VGaC2 in P63mc; PBEsol; shear modulus (VRH average): 56.70 GPa; Young's modulus (Voigt–Reuss–Hill average): 153.3 GPa; C11: 291.0 GPa; C12: 165.2 GPa; C13: 116.3 GPa
MoNb3O8, isolated sheet; PBEsol; E_vac − E_F: 7.3 eV
MgSr2B2S6 in C2/m, neutral Sr vacancy defect (Vac_Sr), supercell size: 33 atoms, reference: pure elements; PBE (remark: doubtful: it includes the strain energy of another functional's geometry); energy of formation: 5.7 eV
Y2Tl5In in I4/mmm, neutral Tl vacancy (next to 2 In, 6 Tl and 4 Y), 32-atom cell, from the pure elements; PBE; energy of formation: 0.5 eV